Al₂MoNbTi [P1̄, no. 2] was studied in PET-OMAD-S (machine-learned potential), where its B0 equals 142 GPa. AuLiP₂ [C2/m, no. 12] was studied in DFT-PBEsol, where its B0 equals 46 GPa. Within SevenNet-l3i5 (machine-learned potential), Pt8Sn [I4/mmm] is found to have a B0 of 221 GPa. Within DFT-PBEsol, C₃OZr₄ [Cmmm, no. 65] is found to have a B0 of 233 GPa.